| formula | case | functional | remark | result |
|---|---|---|---|---|
| an O vacancy with added S near the interface of amorphous Al2O3 on amorphous InGaZnO4 | 5.1 Å into the amorphous Al2O3 from interface 1 | HSE06 hybrid DFT | one site in one model; not checked against measurements | energy gain on capture of a free S atom (positive if bound) without change of the charge state +1 3.00 eV; energy gain on capture of a free S atom (positive if bound) without change of the charge state 0 5.04 eV |
| defect complex of an oxygen vacancy and an added sulfur atom near the a-HfO2/a-InGaZnO4 heterointerface | within non-crystalline InGaZnO4, 0.8 Å from interface no. 1 | HSE06 hybrid DFT | one site in one model; a nearby site is lower; a lower state of another sort isn't counted; includes a wider rearrangement of the stack; a lower structure may be missing; the passivant doesn't stay bonded at the defect; not checked against measurements | S binding energy with E_F at the valence band edge of a-InGaZnO4 (free-atom reference, positive = bound) 7.09 eV; S binding energy with E_F at midgap of a-InGaZnO4 (free-atom reference, positive = bound) 4.47 eV |
| defect complex of an oxygen vacancy and an added sulfur atom near the a-Al2O3/a-In3GaZn2O8 heterointerface | within non-crystalline In3GaZn2O8, 0.4 Å from interface no. 1 | HSE06 hybrid DFT | one site in one model; a lower structure may be missing; includes a wider rearrangement of the stack; not checked against measurements | energy gain on capture of a free S atom (positive if bound) without change of the charge state +2 2.11 eV |